{"compound": "cubic BaZrO3", "space_group": "Pm-3m", "system": "Na substituting for Zr, 1 in 8", "method": "r²SCAN", "remark": "doubtful: the moment doesn't fit the electron count, so bands are partly filled on this k-mesh", "net spin moment of the cell [μB]": 2.85, "largest spin moment on one atom [μB]": 0.377}